Computed values

Calculations on Ta(110) with 25% of its top-layer atoms replaced by Zr with r2SCAN+rVV10 (remark: the slab's magnetism may be an artefact; the added element's arrangement is assumed) yield a d-band centre of top-layer Ta with respect to E$_F$ of 1.26 eV and a d-band centre of top-layer Zr with respect to E$_F$ of 1.73 eV.